DFT results

compound; space group; method; remark; ΔH_mix relative to Ba₃V₂O₈ (R-3m) and Sr₃V₂O₈ (R-3m) [meV per atom]
BaO₈Sr₂V₂; R3m; r²SCAN; doubtful: the cell and its end members may not have kept one structure; 18.47